Within MACE-MPA-0 (machine-learned potential), Sr₂HfTiO₆ (Pmm2) (remark: without LO-TO splitting) is found to have an ω_max(Γ) of 776 cm⁻¹.
Th₃Al₂ (P4/mbm) (-1.5% biaxial strain in the (001) plane) was studied in r²SCAN (remark: without LO-TO splitting), where its ω_max(Γ) equals 319 cm⁻¹.